DFT results

TiWMo₂Al₁₂ (space group P1̄, no. 2) / EAM (force field) (remark: doubtful: the cell and its end members may not have kept one structure) / energy of mixing ΔE_mix (reference states: TiMoAl₆ and WMoAl₆, both in space group C2/m): -5.824 meV per atom